Crystal & Symmetry & System & Method & Remark & Result \\
\hline
monoclinic HfO2 & P21/c & Nb on Hf's site next to Zr on Hf's site, charge -1, spin 1, about C1 symmetry, nucleus: O with 3 Hf at 2.12 to 2.20 Å and 1 Nb at 2.25 Å, 2.25 Å from the atom with the most spin & PBEsol on HSE06 geometries & - & isotropic ¹⁷O hyperfine constant A_iso 1.94 MHz; anisotropic ¹⁷O hyperfine coupling constant b (A∥ = a + 2b) 1.04 MHz; ¹⁷O nuclear quadrupole coupling e²Qq/h -1.18 MHz; net spin within the atom's Voronoi cell 0.050 electrons \\
ordered Hf0.5Zr0.5O2 & No. 7 & W–H complex (W(Hf)–H(i)), polar orthorhombic phase, Hf and Zr in alternate (001) planes, charge 0, spin 1/2, about C1 symmetry, nucleus: O with 1 H at 2.08 Å, 1 W at 2.12 Å, 2 Zr at 2.14 to 2.32 Å and 1 Hf at 2.15 Å, 2.12 Å from the atom with the most spin & HSE06 hybrid DFT & - & isotropic ¹⁷O hyperfine constant A_iso 3.45 MHz; anisotropic ¹⁷O hyperfine coupling constant b (A∥ = a + 2b) -3.85 MHz; ¹⁷O nuclear quadrupole coupling e²Qq/h -3.69 MHz; electric field gradient asymmetry parameter 0.52; net spin within the atom's Voronoi cell 0.021 electrons; integrated p spin density inside the atomic PAW sphere 0.001 electrons \\
cubic O3Y2 & - & N–vacancy complex (N(O)–V(Y)), charge -3, spin 1/2, on the Y site with 6 O at a mean 2.28 Å, about C1 symmetry, nucleus: O with 4 Y at 2.27 to 2.29 Å, 3.15 Å from the atom with the most spin & DD-PBE0 on HSE06 geometries & - & isotropic ¹⁷O hyperfine constant A_iso -1.70 MHz; anisotropic ¹⁷O hyperfine coupling constant b (A∥ = a + 2b) -1.13 MHz; ¹⁷O nuclear quadrupole coupling e²Qq/h -0.87 MHz; net spin within the atom's Voronoi cell 0.005 electrons \\
monoclinic Ga2O3 & - & Ca–Fe complex (Ca(Ga)–Fe(Ga)), charge +1, spin 3/2, on the Ga site with 6 O at a mean 2.00 Å and the Ga site with 6 O at a mean 2.00 Å, about C1 symmetry, nucleus: O with 1 Fe at 1.91 Å and 3 Ga at 1.91 to 2.25 Å, 1.91 Å from the atom with the most spin & DD-PBE0 on HSE06 geometries & the ground state is unsure & isotropic ¹⁷O hyperfine constant A_iso -1.81 MHz; anisotropic ¹⁷O hyperfine coupling constant b (A∥ = a + 2b) 5.99 MHz; ¹⁷O nuclear quadrupole coupling e²Qq/h -6.06 MHz; net spin within the atom's Voronoi cell -0.092 electrons \\
rutile SnO2 & P42/mnm & Nb on Sn's site next to a vacancy of Sn, charge -2, spin 1/2, about C1 symmetry, nucleus: O with 3 Sn at 2.07 to 2.08 Å, 2.62 Å from the atom with the most spin & PBEsol on HSE06 geometries & - & isotropic ¹⁷O hyperfine constant A_iso -8.69 MHz; anisotropic ¹⁷O hyperfine coupling constant b (A∥ = a + 2b) -18.2 MHz; ¹⁷O nuclear quadrupole coupling e²Qq/h 4.83 MHz; net spin within the atom's Voronoi cell 0.112 electrons \\
baddeleyite (O2Zr) & - & Ta replacing Zr (Ta(Zr)), charge 0, spin 1/2, about C1 symmetry, nucleus: O with 1 Ta at 2.01 Å and 2 Zr at 2.10 to 2.16 Å, 2.01 Å from the atom with the most spin & HSE06 hybrid DFT & - & isotropic ¹⁷O hyperfine constant A_iso 4.59 MHz; anisotropic ¹⁷O hyperfine coupling constant b (A∥ = a + 2b) -2.70 MHz; ¹⁷O nuclear quadrupole coupling e²Qq/h -1.52 MHz; electric field gradient asymmetry parameter 0.81; net spin within the atom's Voronoi cell 0.027 electrons; l = 0 projected spin population in the atom's PAW sphere -0.001 electrons \\
alpha-Al2O3 & - & Mg–N complex (Mg(Al)–N(O)), charge -1, spin 1/2, about C1 symmetry, nucleus: O with 4 Al at 1.85 to 1.98 Å, 2.63 Å from the atom with the most spin & r²SCAN on HSE06 geometries & in a test radical the isotropic part was over 25% off the all-electron value & isotropic ¹⁷O hyperfine constant A_iso -11.2 MHz; anisotropic ¹⁷O hyperfine coupling constant b (A∥ = a + 2b) -6.34 MHz \\
hexagonal La2O3 & P-3m1 & Hf on La's site next to N on O's site, charge +1, spin 1/2, on the O site with 6 La at a mean 2.73 Å, about C1 symmetry, nucleus: O with 4 La at 2.36 to 2.48 Å, 4.88 Å from the atom with the most spin & HSE06 hybrid DFT & this charge is never the stable one & isotropic ¹⁷O hyperfine constant A_iso -4.73 MHz; anisotropic ¹⁷O hyperfine coupling constant b (A∥ = a + 2b) -2.03 MHz; ¹⁷O nuclear quadrupole coupling e²Qq/h -0.69 MHz; electric field gradient asymmetry parameter 0.54; net spin within the atom's Voronoi cell 0.012 electrons; l = 0 projected spin population in the atom's PAW sphere 0.001 electrons \\